CrO2 [Pnma]; HSE06, harmonic; zero-point vibrational energy calculated with HSE06: 81.2 meV atom⁻¹; HSE06 frequency of the lowest cell-doubling zone-boundary mode (imaginary modes shown as negative): 55 cm-1; HSE06 maximum phonon frequency ω_max: 817 cm-1; one-dimensional root-mean-square displacement of oxygen at 0 K (HSE06): 0.0504 angstrom; average O force constant calculated with the HSE06 hybrid functional: 254 N/m; one-dimensional root-mean-square displacement of oxygen at 298 K (HSE06): 0.068 angstrom
Cu2ZnGeTe3S [Cm]; HSE06, harmonic; zero-point vibrational energy calculated with HSE06: 27.1 meV atom⁻¹; HSE06 frequency of the lowest cell-doubling zone-boundary mode (imaginary modes shown as negative): 40 cm-1; HSE06 maximum phonon frequency ω_max: 334 cm-1; average Te force constant calculated with the HSE06 hybrid functional: 126 N/m; HSE06 Te-projected mean phonon frequency: 117 cm-1